First-principles data

When KO2Tb (R-3m) is measured, the density is 5.84 g/cm³ (α-NaFeO2 type, X-ray density). When KO2Tb [#166] is calculated with DFT-r2SCAN, the density is 5.89 g/cm³ and the energy above competing phases is -153 meV/atom.

Experimentally, Na2MoO4 (Fd-3m) has an optical gap of 4.57 eV (absorption edge from [F(R)hv]^2 plot, UV-Vis diffuse reflectance). We ran DFT-HSE06 on Na2MoO4 [Fddd] and found that its calculated band gap is 5.7 eV.